Q: What does r²SCAN+rVV10 give for an individual titanium atom adsorbed on the (110) surface of molybdenum under an equibiaxial compressive strain of 1.5% (remark: not checked against measurements)?
A: The hopping diffusion barrier in the easiest direction is 0.364 eV.

Task: estimate the RPBE result for Cr_1 on Cu(110) (remark: the same calculation in r2SCAN+rVV10 missed its lab check on barriers).
Answer: hopping diffusion barrier in the easiest direction 0.162 eV, hopping diffusion barrier in the second easiest direction 1.005 eV and barrier for exchange with a surface atom 0.243 eV